DFT results

When a (10-10)-oriented surface of Y2ZrRh3 (P-3m1, #164) (12.2 Å thick) is calculated with HSE06 hybrid DFT, the density of states within about 0.2 eV of the Fermi level is 0.427 states/eV per atom.
We ran HSE06 hybrid DFT on a (100)-oriented surface of ordered Si0.5Ge0.5 (C2, #5) (H-terminated 7.9 Å slab) and found that its electron affinity is 3.03 eV.